Computed values

Compound, Symmetry, Case, Method, Remark, Result
CoH(PF2)(PF3)2(ads) on CoAl(110) with Al/Co termination, -, -, rev-vdW-DF2, "this method missed its lab check; the program warned about an electronic state; some starts fell apart, so it may be short-lived", "formation energy (reference phases: Co(s), HF(g), PH3(g), H2(g)) -8.09 eV"
InGaZnO4 in a low-density amorphous state at 5.53 g/cm³, -, "Ga atom (neighbours O at 1.84, 1.87 and 1.87 Å; H at 1.56 Å; nearest metal Zn at 3.14 Å; 1.56 Å from the defect) at an O vacancy holding one H (charge -1; as H on metal; the missing O was bonded to 1 In and 2 Ga; nearest metals Ga at 1.6 Å, In at 2.3 Å, Ga at 2.6 Å, Zn at 3.5 Å and Ga at 3.5 Å)", LAK on r2SCAN geometries, "such values missed their lab check; a learned potential made the glass; metals trap two of the electrons, and in HSE06 such forms are almost never as stable as charge +1; includes a lasting rearrangement of the glass", nuclear quadrupole coupling constant C_Q of ⁷¹Ga -20.2 MHz; asymmetry parameter of the nuclear quadrupole interaction 0.65
Ir, #225, [100] tensile deformation with full transverse and shear relaxation, r²SCAN, -, energy relative to the unstrained structure at 1% tensile strain 2.2 meV atom⁻¹; energy relative to the unstrained structure at 2.5% tensile strain 13.3 meV atom⁻¹; energy relative to the unstrained structure at 5% tensile strain 51.5 meV atom⁻¹; energy relative to the unstrained structure at 7.5% tensile strain 110.5 meV atom⁻¹; energy relative to the unstrained structure at 10% tensile strain 186.5 meV atom⁻¹
reaction SrH2(g) → SrH(g) + H(g), -, -, CCSD(T)//ωB97X-D3(BJ), not checked against measurements, BDE at 0 K 2.38 eV
"Si(110), with one H on each top Si atom, after adsorbing 6.4 H per nm²", -, "reaction 1/2 H2(g) → H(surface), 1.25 nm² cell", rev-vdW-DF2//r2SCAN+rVV10, "r2SCAN+rVV10 missed its lab check on metals; a rebuilt layer, which a real surface needn't reach", "ΔE_r averaged over coverage from 0 to this value 0.07 eV; avg. reaction energy, initial coverage 4.8 nm⁻², final coverage as stated 0.03 eV"
the gas-phase dissociation WHF4 → WF4 + H, -, -, PBE0-D3(BJ)//ωB97X-D3(BJ), not checked against measurements, BDE at 0 K 2.37 eV
"freestanding Hf0.5Zr0.5O2 membrane with (101) faces and 8 cation layers, derived from the polar oIII polymorph (Pca2_1)", -, "polar axis: c, ordering: alternate Hf and Zr planes, adsorbate loading per face: 3 H2O per 37 Å²", r2SCAN+rVV10, not checked against measurements; it may have no barrier to the lower form; sensitive to the arrangement of H; only metastable, "vacuum level (VL) offset of the +P face with respect to the −P face -2.86 eV; ionization energy shift with respect to the bare film (referenced to the bulk band edge, average of both faces) -0.63 eV"
SiH2 adsorbed on Si-terminated C54-TiSi2(111), -, -, rev-vdW-DF2, -, minimum Si(ads)-Si(surf) bond distance 2.46 Å; minimum adsorbate–surface Si–Ti distance 2.59 Å; r(Si–H) within the adsorbate 1.50 Å
monoclinic Ga2O3, -, "v_O–v_O, charge +2, on the O site with 3 Ga at 1.84 to 1.94 Å, atom: O with 4 Ga at 1.93 to 2.10 Å, 2.5 Å from the defect", PBEsol ΔSCF on r2SCAN geometries, such values missed their lab check, ΔE_B(O 1s) relative to the same site in the perfect lattice 1.00 eV; O 1s core-level binding energy shift relative to the average over O sites in the perfect crystal 1.12 eV
reaction Sc(Me-amd)* → Sc* + Me-amd* on Sc/Si-terminated ScSi(010) (axes c < a < b), -, "Me-amd: N,N'-dimethylacetamidinate", rev-vdW-DF2, this method missed its lab check; the program warned about an electronic state, activation energy from the adsorbed reactant 1.39 eV
reaction AlH(CH3)2* → Al(CH3)2* + H* on Al-terminated θ-CuAl2(001) precovered with 2.2 acac per nm², -, "1.83 nm² cell, acac: acetylacetonate", RPBE//rev-vdW-DF2, the surface itself rearranges; the layer rearranges into a lower form than its reference; the layer has a lower arrangement that the search missed; counts from the reactant's rearranged layer, activation energy from the adsorbed reactant 0.47 eV
gas-phase ion-pair formation e⁻ + CH2FCH=CH2 → C2H3⁺ + CH2F⁻ + e⁻, -, parent molecule: 3-fluoropropene, r2SCAN-D4//ωB97X-D3(BJ), not checked against measurements, thermodynamic threshold (T = 0 K) 12.75 eV